Simulation summary

| formula | system | theory | remark | infrared intensity (per cell, summed over both in-plane directions) [km/mol] |
|---|---|---|---|---|
| α-cristobalite SiO2(101) with 4.9 single silanols per nm² | band of the rock of CH3 bonded to N (the 3rd highest in wavenumber of 3 such; 4 modes per cell) at the reacting site after the step O-H* + HfCp(NMe2)3 → O-Hf(C5H5)(NMe2)2* + HNMe2, 1.6 nm² cell | GGA-PBEsol | not checked against measurements; the product may have lower forms; rough, from few k-points | 15 |